Compound, Case, Functional, Remark, Result
bare Mo(110), "full inhibitor layer of HCOOH (bound by HCOOH → CHO2* + ½ H2), 1.54 nm² cell, 7.2 molecules per nm²", RPBE//r2SCAN+rVV10, r2SCAN+rVV10 missed its lab check on layers' densities and losses; the full layer is bonded otherwise than a lone molecule, average ΔE of reaction per molecule -1.12 eV; ΔE_rxn for re-adsorbing the most weakly bound molecule -0.71 eV
SiO2 on polar-face GaN, Ga atom (bonded to 1 H at 1.74 Å and 4 N at 1.97 to 2.08 Å; bonded to the added H; 1.2 Å into the GaN from the interface at the N face (000-1) of GaN) at interstitial H (charge -1; 2.0 Å into the GaN from the interface at the N face (000-1) of GaN) in a stack, HSE06 ΔSCF, atoms' shifts narrowly missed their lab check; one small model of the interface, "ΔBE (Ga 2p, same atom, with defect minus without) -0.82 eV"